First-principles data

| Compound | System | Theory | Result |
|---|---|---|---|
| (2×1)-reconstructed silicon (100) surface with one chlorine atom bonded to each dimer atom | recoil ejection of Cl from the surface, kick 50° from the outward normal at a random open azimuth to the Cl atom, which has 1 Cl-Si bond to the surface and is outermost, 1.18 nm² cell at 0 K, one trajectory after a recoil of 5.899 eV | r²SCAN molecular dynamics | force pulling the Cl back (at 193.04 fs) 0.05 eV/Å |
| Si0.5Ge0.5(100)-(2×1):Cl surface with one Cl bonded to each dimer atom | recoil ejection of Cl from the surface, PKA: Cl with 1 Cl–Si bond to the surface, depth from topmost atom: 0.11 Å, E_PKA = 5.278 eV, direction: outward normal, cell: 1.22 nm², temperature: 0 K, one trajectory | r²SCAN molecular dynamics | force pulling the Cl back (at 10.02 fs) 2.86 eV/Å; force pulling the Cl back (at 22.23 fs) 2.50 eV/Å; force pulling the Cl back (at 37.58 fs) 1.96 eV/Å; force pulling the Cl back (at 58.19 fs) 1.04 eV/Å; force pulling the Cl back (at 82.04 fs) 0.46 eV/Å |